amorphous Sb0.1Se0.9 / r²SCAN+rVV10 (remark: a learned potential made the glass) / mean Born effective charge of antimony 2.68 e / mean Born effective charge of selenium -0.30 e
amorphous As14Se86 / r²SCAN+rVV10 (remark: a learned potential made the glass; this method failed its lab check; its conductivities tend to be low) / κ at 300 K in the Allen-Feldman model 0.134 W/m-K / 300 K thermal diffusivity 0.105 mm²/s